Simulation summary

Ga₃Ho [P6₃/mmc], (0001) slab | r²SCAN | surface energy: 1.00 J/m²